Simulation summary

Crystal, Symmetry, System, Functional, Remark, Theoretical band gap E_g [eV], experiment
Mg2IrAl3, R-3m, -, LAK, -, 0.00, -
SrCa2O3, P-3m1, under 6 GPa, HSE06, -, 4.93, -
hexagonal Ga2S3, P61, -, evGW@r2SCAN, -, 3.76, Ga2S3 (Cc): band gap 2.8 eV
Y2O2Se, P-3m1, -3% uniaxial strain along [11-20], ωB97X, -, 7.65, -
In4GaAsBi4, R3m, on the lattice of In4GaAsSb4, PBEsol, -, 0.00, -
Nb3Al, P4/mmm, -, HSE06, -, 0.00, "Nb3Al (Pm-3n): band gap 0 eV (a metal, no gap)"
La6As2SbBi3, C2/m, -, PBEsol, -, 0.00, -
ScHfTaO6, P42nm, -, BEEF-vdW, -, 3.54, -
Fe2Ni2Ga, R-3m, at the lattice parameters of Fe2Ni2Al, HSE12s, -, 0.00, -
PtCu2, I4/mmm, -, HSE06, -, 0.00, -
Mo3In, Pm-3n, -, WC, -, 0.00, -
CsRb2YI6, R3, -, HSE06, -, 4.71, -
Au2Al2Se3S, Pm, -, DD-RSH-CAM, -, 3.09, -
CsGaCl3, P-1, -, HSE06, -, 5.00, -
Cr2Co, Fd-3m, "-1.5% biaxial strain parallel to (111), zero out-of-plane strain", WC, -, 0.00, -
CH5NO2, Pc, -, DD-RSH-CAM, -, 10.03, -
CaPbTi2O6, Amm2, -, MN15-L, -, 3.06, -
Ba2Au4ZnGaIn2, C222, -, PBEsol, -, 0.00, -
Pb5Se4Te, R-3m, -1% biaxial strain in the (0001) plane, HSE06, -, 0.68, -
SrPbF6, R-3, at the lattice parameters of SrSnF6, HSE06, -, 6.23, -
VFeF6, R-3, "+2% biaxial strain parallel to (0001), zero out-of-plane strain", PBEsol, -, 0.00, -
chalcopyrite CuGaTe2, -, -1.5% uniaxial strain parallel to [110], r2SCAN+SOC, -, 0.53, "unstrained CuGaTe2 (chalcopyrite, I-42d): band gap 1.18 eV"
La2TlO4F, C2/m, -, HSE06, -, 2.89, -
h-BN, -, shear strain of +1.5% between the [1-100] and [0001] directions, HSE06, -, 5.55, "unstrained BN (hexagonal, P63/mmc): band gap 5.95 eV (single crystal, direct, estimated from experiment)"
Zr2CrN, R-3m, -, WC, -, 0.00, -
Mg3PI3, Pm, -, B1WC, -, 3.26, -
NbZn2, I4/mmm, -, PBEsol, -, 0.00, -
RbNaZnF6, P312, on the lattice of RbNaHgF6, HSE06, "doubtful: a missing or small moment may come from starting with too little spin, or none", 0.00, -
LaPtGa3, I4mm, -, vdW-DF2, -, 0.00, -
argyrodite Li6PO5Cl, -, -, PBEsol, -, 5.48, -
SeO2, Ima2, -, HSE06, -, 4.09, -
SnPd2Cu, Fm-3m, -, WC, -, 0.00, -